First-principles data

intermetallic Li4IrCu in I422 by HSE12s → near-Fermi-level density of states (DOS, window half-width ≈ 0.2 eV) 0.191 states/eV per atom
thallium vanadium fluoride Tl2VF6 in Fm-3m, uniaxially strained by -0.8% along [111] by PBEsol (remark: doubtful: the average over energy may be far from the value at the Fermi level itself, and can even change the other way) → near-Fermi-level density of states (DOS, window half-width ≈ 0.2 eV) 0.870 states/eV per atom
intermetallic TaRu2 in P63/mmc by PBEsol → near-Fermi-level density of states (DOS, window half-width ≈ 0.2 eV) 0.931 states/eV per atom, arithmetic mean of the Voigt and Reuss shear moduli 70.87 GPa, Young's modulus (Voigt–Reuss–Hill average) 196.2 GPa, c11 400.5 GPa, c12 326.5 GPa, c13 145.0 GPa
intermetallic Ta3NbRh4In2 in Amm2 by PBEsol → near-Fermi-level density of states (DOS, window half-width ≈ 0.2 eV) 0.824 states/eV per atom